Computed values

compound	symmetry	system	method	remark	result	experiment
La₃CuPbS₇	No. 173	-	DFT (PBEsol)	doubtful	relative permittivity εr (electronic contribution, averaged over directions) 9.675; long-wavelength index of refraction (isotropic average) 3.111	-
Ga₂B₃As₃Sb₂	No. 44	-	PET-OMat-S (machine-learned potential)	-	atomic volume 19.5 A^3/atom	-
Sc₂Mn₃Fe	No. 194	-	DFT (LDA)	-	electronic DOS in a window of about ±0.4 eV centered on the Fermi energy 1.161 states/eV per atom; DOS spin polarization near EF 1.82 %; maximum local spin moment 0.727 μB	-
Co7Ni2	P-31m	-	MEAM (force field)	-	bulk modulus 207 GPa	-
Mg₃Lu₄Ga	No. 123	-	WC	doubtful: it includes the strain energy of another functional's geometry	formation enthalpy -0.16 eV atom⁻¹	-
Fe₇Sn	No. 139	-3% axial strain along [001] at fixed cross-section	DFT (r2SCAN)	-	magnetic moment 2.18 μB per atom	-
KLaSn₂O₆	No. 121	-	r²SCAN+rVV10	doubtful	hole effective mass (harmonic mean over directions) 1.466 m0	-
Ti6NiBi2	P-62m	-	DFT (PBEsol)	-	bulk modulus 117 GPa	-
C12H8AuN5O3	C2	-	r²SCAN+D3(BJ)	-	mean distance d_avg of the 2 nearest atoms from the Au site 2.020 angstrom	-
Ta₄VTi₅	No. 123	-	MACE-MPA-0 (machine-learned potential)	-	formation enthalpy 0.10 eV atom⁻¹	-
La₂MnFeO₆	No. 148	-	DFT (r2SCAN)	-	D_calc 6.842 g cm⁻³; nearest-neighbor distance averaged over all atoms 2.035 angstrom; lattice parameter a 5.574 angstrom; lattice constant c 13.12 angstrom; mean distance d_avg of the 6 nearest atoms from the Mn site 1.921 angstrom	-
Ca₂H₃Br	No. 164	uniaxial strain ∥ [0001]: +1.6%	DFT (PBEsol)	-	computed lowest direct bandgap 1.722 eV	-
ordered InBr₀.₈I₀.₂	No. 12	-	DFT (r2SCAN)	-	D_calc 4.545 g cm⁻³; nearest-neighbor distance averaged over all atoms 3.237 angstrom; lattice parameter a 15.53 angstrom; b-axis lattice constant 4.740 angstrom; lattice constant c 11.61 angstrom; conventional-cell β 119.2 deg	-
In₂AgSb	No. 123	-	PET-OMat-S (machine-learned potential)	doubtful: it relaxed to a cell whose proportions differ from the given one's by over 8%	softest optical mode frequency at q = 0 (negative if unstable) -39.50 cm⁻¹	-
C16H20S2	P-1	-	r²SCAN+D3(BJ)	-	softest optical mode frequency at q = 0 (negative if unstable) 48.24 cm⁻¹	-
CrIr₂Ni	No. 119	-	SevenNet-l3i5 (machine-learned potential)	-	bulk modulus 302 GPa	-
PbH₃BrClF	No. 62	P = 1 GPa	DD-RSH-CAM	-	computed lowest direct bandgap 5.710 eV	-
CoNiSi₂	No. 26	-	WC	-	computed band-gap energy 0.00 eV	-
ordered In₀.₂Ga₀.₈As	No. 8	-	hybrid DFT (HSE06)	-	computed lowest direct bandgap 1.063 eV	In0.2Ga0.8As (alloy, F-43m): band gap 1.13 eV (film, 300 K, direct; epitaxial single crystal on (100) GaAs, n = 1e17-1e18 cm-3, electroreflectance)
In4Te2SeS	R3m	-	DFT (LDA)	-	atomic volume 29.8 A^3/atom	-
Ni3AgIn4	P4/mmm	P4/mmm order with 50% unlike pairs	PET-OMAD-S (machine-learned potential)	-	atomic volume 16.0 A^3/atom	-
Mg₂Zr₃O₈	No. 12	-	DFT (r2SCAN)	doubtful	electron band mass 1.32 m0	-
Fe7Co	I4/mmm	-	DFT (r2SCAN)	-	vt (polycrystal) 3.040 km s⁻¹; elastic Debye temperature θD 447.9 K	-
LaScNb2Si2	Ima2	-	SevenNet-0 (machine-learned potential)	doubtful: it relaxed to a cell whose proportions differ from the given one's by over 8%	Voigt–Reuss–Hill shear modulus 17.23 GPa; VRH Young's modulus 48.69 GPa; Poisson's ratio from the Hill-averaged bulk and shear moduli 0.412; polycrystalline longitudinal sound velocity 4.526 km s⁻¹; vt (polycrystal) 1.747 km s⁻¹; elastic Debye temperature θD 214.2 K	-
Mg₅BeNiS₈	No. 71	-	hybrid DFT (HSE06)	-	atomic volume 17.3 A^3/atom	-
C₁₆H₂₄I₄CuN₂	No. 5	-	HSE06+D3	doubtful	hole effective mass (harmonic mean over directions) 4.445 m0	-
Pb₅SnSe₆	No. 164	uniaxial strain ∥ [0001]: +1%	r²SCAN+rVV10	-	computed band-gap energy 0.35 eV	-
RbCrSe₂	No. 166	-	PET-OMat-S (machine-learned potential)	without LO-TO splitting	highest-frequency Γ mode without LO–TO splitting 248 cm⁻¹	-
NbMo₃Co₃	No. 187	-	PET-OMat-S (machine-learned potential)	-	atomic volume 13.7 A^3/atom	-
Ga₂AlAs₃	No. 36	Cmc21 ordering, 33% unlike pairs	GFN1-xTB (tight binding)	-	atomic volume 23.2 A^3/atom	-
ScAuAg	No. 107	-	DFT (PBEsol)	-	elastic tensor component C13 86.30 GPa; elastic tensor component C33 217.5 GPa; elastic tensor component C44 59.64 GPa; Poisson's ratio from the Hill-averaged bulk and shear moduli 0.325	-
ZrPt₂S₂Se₄	No. 8	-	r²SCAN+D3(BJ)	-	atomic volume 21.8 A^3/atom	-